DFT results

Crystal, Symmetry, Theory, Remark, Result, experimental value
Ca3Fe2O6, I4/mmm, r2SCAN, -, "theoretical smallest direct band-gap energy E_g,dir 1.93 eV", -
NaMgFeF6, P-31c, r2SCAN+U, -, formation energy per atom -3.11 eV atom⁻¹, -
LaFe2As2 (lanthanum iron arsenide), I4/mmm, r2SCAN, -, largest local moment 2.75 Bohr magnetons; magnetisation μ_0M 0.00 T; modulus of the electron spin polarization P(E_F) 0.0 %; E(lowest non-FM order) − E(FM) -43 meV per magnetic atom, -
intermetallic NaZnGa, Cmcm, r2SCAN, -, cell volume per atom 18.6 A^3/atom, -
intermetallic YAu4In, F-43m, PBE, -, G 30.1 GPa; Young's modulus E 82 GPa, -
Cs3Na3Sb2 (cesium sodium antimonide), P-4m2, HSE06, -, "theoretical smallest direct band-gap energy E_g,dir 0.93 eV", -
Zn2AlSbTe2, Imm2, r2SCAN+rVV10, -, formation energy per atom -0.42 eV atom⁻¹, -
intermetallic CaEu3Ni4, P3m1, r2SCAN, the magnetic order is undecided, magnetic moment per atom 2.68 Bohr magnetons per atom, -
spinel Al2ZnSe4, -, PBE, -, mass density 4.73 g cm⁻³; E_compound − E_competing phases 31 meV atom⁻¹; cohesive energy E_c 3.44 eV atom⁻¹, "density 4.84 g/cm³ (spinel, metastable high-pressure phase, X-ray density)"
CsNa5S3 (cesium sodium sulfide), Amm2, r2SCAN, -, magnetic moment per atom 0.00 Bohr magnetons per atom, -
CuTeSBr, P2_1/c, r2SCAN+rVV10, -, cell volume per atom 25.7 A^3/atom, -
NaBiF4 (sodium bismuth fluoride), Pmn2_1, HSE06, -, theoretical energy band gap 5.97 eV, -